Simulation summary

[HSE06 ΔSCF] SiO2 on the polar faces of 4H-SiC (model 3), C atom (bonded to 1 P at 1.92 Å and 3 Si at 1.92 to 1.95 Å; bonded to the added P; 1.2 Å into the 4H-SiC from the interface at the Si face (0001) of 4H-SiC) at a Si dangling bond (backed by three C) with P in place of the Si (charge 0; 0.5 Å into the 4H-SiC from the interface at the Si face (0001) of 4H-SiC) in a stack (remark: atoms' shifts narrowly missed their lab check; one small model of the interface): change in the same atom's C 1s binding energy on introducing the defect = 0.31 eV
[r2SCAN ΔSCF on r2SCAN+rVV10 geometries] bare amorphous InGaZnO4, C atom (in C4H12HfN2; bonded to 3 H and N; one of 4 alike) of the adsorbed product of the step Hf(NMe2)3* → Hf(NMe2)2* + NMe2* (earlier: Hf(NMe2)4 dissociates at its bond to NMe2), coverage 0.86 per nm² (remark: not checked against measurements; one small patch, and a learned potential made the glass; the product may have lower forms): C 1s binding-energy shift relative to gas-phase Hf(NMe2)4 (C bonded to 3 H and N), averaged over 8 atoms of this kind = 0.17 eV, ground-state (initial-state) contribution to the C 1s binding-energy shift relative to C bonded to 3 H and N in gaseous Hf(NMe2)4, averaged over 8 such atoms = 1.03 eV, final-state part of the C 1s binding-energy shift vs. the mean of 8 C atoms bonded to 3 H and N in gas-phase Hf(NMe2)4 = -0.86 eV
[HSE06 ΔSCF on r2SCAN+rVV10 geometries] α-cristobalite SiO2(101) with 4.9 single silanols per nm², C atom (in C2H5Cl3W; bonded to 3 H and C) of the adsorbed product of the step O-WCl4* + BEt3 → O-WEtCl3* + BEt2Cl (earlier: WCl5 binds at O-H and loses Cl as HCl), coverage 0.61 per nm² (remark: not checked against measurements; the product may have lower forms): core-level C 1s binding-energy shift (relative to C bonded to 3 H and C in gaseous BEt3) = -0.05 eV
[r2SCAN ΔSCF on r2SCAN+rVV10 geometries] F/a-HfO2 at 6.7 F atoms nm⁻², C atom (bonded to 3 H and Ga; C-Ga 1.94 Å) of intact adsorbed GaMe3, coverage 0.84 per nm² (remark: not checked against measurements; one small patch, and a learned potential made the glass; the surface is metastable, as it has a lower form): C 1s binding energy shift with respect to C bound to 3 H and one Ga in gaseous trimethylgallium = -0.81 eV, C 1s initial-state shift with respect to C bound to 3 H and Ga in the gas-phase GaMe3 molecule = 0.34 eV, final-state part of the C 1s binding-energy shift vs. C bonded to 3 H and Ga in gas-phase TMGa = -1.15 eV
[PBEsol ΔSCF on r2SCAN+rVV10 geometries] TiN(111), with a full layer of NH in the places of the next N, C atom (bonded to 3 H and C; one of 3 alike) of intact adsorbed AlEt3, coverage 1.08 per nm² (remark: not checked against measurements; an idealized termination; the hole is probably overscreened in this small cell): core-level C 1s binding-energy shift (relative to C bonded to 3 H and C in gaseous AlEt3, after adding the adsorbate-free surface's work function) = -2.80 eV
[r2SCAN ΔSCF on r2SCAN+rVV10 geometries] adsorbate-free Mo (110) facet, C atom (bonded to 3 H and C; C-C 1.51 Å) of intact adsorbed Ru(EtCp)2, coverage 0.89 per nm² (remark: not checked against measurements; partly dissociated, with a bond stretched by over 18%): core-level C 1s binding-energy shift (relative to C bonded to 3 H and C in gaseous Ru(EtCp)2, after adding the adsorbate-free surface's work function) = -0.78 eV, initial-state part of the C 1s shift (relative to C bonded to 3 H and C in gaseous Ru(EtCp)2, after adding the adsorbate-free surface's work function) = 1.61 eV, final-state (screening) part of the C 1s shift (relative to C bonded to 3 H and C in gaseous Ru(EtCp)2, after adding the adsorbate-free surface's work function) = -2.39 eV
[RPBE ΔSCF on r2SCAN+rVV10 geometries] bare W(110), C atom (bonded to 3 H and C; 4.2 Å above the adsorbate-free surface's top heavy atom) of intact adsorbed ZnEt2, coverage 0.88 per nm² (remark: not checked against measurements; at best metastable, as a reacted form is lower; a charge-transfer final state, so the main line may lie higher): ΔBE (C 1s, adsorbate-free surface WF added) vs. C bonded to 3 H and C in DEZn gas = -1.26 eV
[r2SCAN ΔSCF on r2SCAN+rVV10 geometries] bare NiAl(110) surface, C atom (bonded to 3 H and N; C-N 1.45 Å; one of 2 alike) of intact adsorbed Ti(NMe2)4, coverage 1.08 per nm² (remark: not checked against measurements; the hole is probably overscreened in this small cell; a charge-transfer final state, so the main line may lie higher): core-level C 1s binding-energy shift (relative to C bonded to 3 H and N in gaseous Ti(NMe2)4, a mean over 8 such atoms, after adding the adsorbate-free surface's work function) = 0.44 eV, final-state (screening) part of the C 1s shift (relative to C bonded to 3 H and N in gaseous Ti(NMe2)4, a mean over 8 such atoms, after adding the adsorbate-free surface's work function) = -1.44 eV
[PBEsol ΔSCF on r2SCAN+rVV10 geometries] fluorine-passivated Si(100)-2×1 surface with a single F on every dimer atom, C atom (in C5H2F6O2; bonded to H and 2 C) of reacted hexafluoroacetylacetone (enol) (inserted into a surface Si-Si bond), coverage 0.85 per nm² (remark: not checked against measurements; other products may be lower): ΔBE(C 1s) vs. C bonded to H and 2 C in Hhfac(g) = -1.42 eV
[r2SCAN ΔSCF on r2SCAN+rVV10 geometries] amorphous Al2O3 with a surface OH density of 7.2 nm⁻², C atom (bonded to 2 H and 2 C; C-C 1.52 to 1.53 Å) of intact adsorbed BuPO3H2, coverage 0.45 per nm² (remark: not checked against measurements; one small patch, and a learned potential made the glass; the surface is metastable, as it has a lower form): core-level C 1s binding-energy shift (relative to C bonded to 2 H and 2 C in gaseous BuPO3H2, 1.52 and 1.52 Å from its heavy neighbours) = -0.68 eV, initial-state part of the C 1s shift (relative to C bonded to 2 H and 2 C in gaseous BuPO3H2, 1.52 and 1.52 Å from its heavy neighbours) = 0.14 eV, final-state (screening) part of the C 1s shift (relative to C bonded to 2 H and 2 C in gaseous BuPO3H2, 1.52 and 1.52 Å from its heavy neighbours) = -0.82 eV
[CCSD(T) with a fixed core hole on r2SCAN+rVV10 geometries] gaseous imidazole, C atom (bonded to H and 2 N), isolated molecule: EB(C 1s) − EB(C 1s of C bonded to 4 H in gas-phase CH4) = 1.16 eV
[r2SCAN ΔSCF on r2SCAN+rVV10 geometries] bixbyite-phase In2O3(111) after hydroxylation, with 3.4 OH/nm² in bridging positions, C atom (in C5H7O2; bonded to O and 2 C; one of 2 alike) of reacted acetylacetone (enol) (split into C5H7O2 (on In) and H (on O)), coverage 0.56 per nm² (remark: not checked against measurements; other products may be lower; less sure, as electrons probably drifted into a level that the hole pulls down): C 1s BE shift vs. C bound to O and 2 C in Hacac vapor, r(C–O) 1.25 Å, r(C–C) 1.43–1.50 Å = -1.51 eV, final-state (screening) part of the C 1s shift (relative to C bonded to O and 2 C in gaseous Hacac, C-O 1.25 Å, C-C 1.43 to 1.50 Å) = -1.45 eV
[HSE06 ΔSCF on r2SCAN+rVV10 geometries] pristine p(2×2)-reconstructed Ge(100) with buckled dimers, C atom (in C6H18HfN3; bonded to 3 H and N; C-N 1.46 Å; one of 4 alike) of the adsorbed product of the step Hf(NMe2)3* → Hf(NMe2)2* + NMe2* (earlier: Hf(NMe2)4 dissociates at its bond to NMe2), coverage 0.78 per nm² (remark: not checked against measurements; the product may have lower forms): C 1s binding-energy shift relative to gas-phase Hf(NMe2)4 (C bonded to 3 H and N), averaged over 8 atoms of this kind = 0.37 eV
[PBEsol ΔSCF on r2SCAN+rVV10 geometries] hydroxylated monoclinic ZrO2(001), with 7.5 bridging OH per nm², C atom (in C7H11HfN; bonded to 3 H and N; one of 2 alike) of the adsorbed product of the step O-H* + O-Hf(C5H5)(NMe2)2* → (O)2Hf(C5H5)(NMe2)* + HNMe2 (earlier: HfCp(NMe2)3 binds at O-H and loses NMe2 as HNMe2), coverage 0.93 per nm² (remark: not checked against measurements; the product may have lower forms): C 1s CLS (reference: C bonded to 3 H and 1 N in CpHf(NMe2)3 gas) = -0.48 eV
[HSE06 ΔSCF on r2SCAN+rVV10 geometries] OH/NH-terminated β-Si3N4(0001) with 6.0 OH nm⁻² and 6.0 NH nm⁻², C atom (bonded to 2 H, C and Al; C-C 1.53 Å, C-Al 2.00 Å) of intact adsorbed AlEt3, coverage 0.67 per nm² (remark: not checked against measurements; the surface is metastable, as it has a lower form): carbon 1s core-electron binding energy shift (ΔCEBE) from C bonded to 2 H, C and Al in an isolated Al(C₂H₅)₃ molecule = -0.74 eV
[r2SCAN ΔSCF] 4H-SiC (P63mc), Be dopant on a Si site paired with a H interstitial (Be_Si–H_i), 4H polytype, charge -1, on the Si site with 4 C at 1.89 to 1.90 Å, atom: C with 1 Be at 1.79 Å and 3 Si at 1.85 Å, 1.8 Å from the defect (remark: such values missed their lab check): C 1s BE shift referenced to the same crystallographic site in the pristine host = -1.15 eV, C 1s binding energy minus its site-averaged value in the defect-free lattice = -1.13 eV, initial-state contribution to the C 1s core-level shift relative to the same site in the perfect crystal = -1.18 eV, screening contribution to the C 1s binding-energy shift with respect to the corresponding site in the pristine crystal = 0.03 eV